DFT results

low-density amorphous InGaZnO4 (5.24 g/cm³), Ga atom (neighbours O at 1.83, 1.83, 1.85 and 1.92 Å; nearest metal Zn at 3.02 Å), quenched, defect-free, sample ID 6; r2SCAN ΔSCF (remark: not checked against measurements; a learned potential made the glass); Ga 2p core-level binding energy shift relative to the Ga average in the defect-free film: -0.16 eV